Compound & Symmetry & Theory & Calculated band-gap energy [eV] \\
\hline
Sb3O4F7 & P2_1/m & r2SCAN+rVV10 & 2.58 \\
PtSnS4 & P-3m1 & r2SCAN+rVV10 & 1.07 \\